First-principles data

r²SCAN gives an In atom (with a share of the trapped electrons; neighbours O at 2.16, 2.22, 2.31 and 2.41 Å; nearest metal In at 3.19 Å; 1.85 Å from the defect) at an O vacancy (charge 0; the missing O was bonded to 3 In; nearest metals In at 1.9 Å, In at 2.0 Å, In at 2.3 Å, In at 3.5 Å and In at 3.8 Å) in a-InGaZnO (In:Ga:Zn = 10:1:1) (remark: such values missed their lab check, which had only other elements; a learned potential made the glass; it may ionize in a larger cell; the sign means little, as η is near 1) a C_Q(¹¹⁵In) of 103 MHz and a quadrupolar asymmetry parameter η$_{Q}$ of 0.82.
r²SCAN gives an In atom (with a share of the trapped electrons; neighbours O at 2.11, 2.21, 2.30 and 2.38 Å; nearest metal Zn at 2.86 Å; 1.42 Å from the defect) at an O vacancy holding one H (charge -1; as H on metal; the missing O was bonded to 1 In and 3 Zn; nearest metals In at 1.4 Å, Zn at 1.8 Å, Zn at 2.1 Å, Zn at 2.7 Å and Zn at 3.3 Å) in amorphous oxide of In and Zn in the atomic ratio 1:3 (remark: such values missed their lab check, which had only other elements; a learned potential made the glass; it may ionize in a larger cell; metals trap two of the electrons, and in HSE06 such forms are almost never as stable as charge +1) a C_Q(¹¹⁵In) of 161 MHz and a quadrupolar asymmetry parameter η$_{Q}$ of 0.38.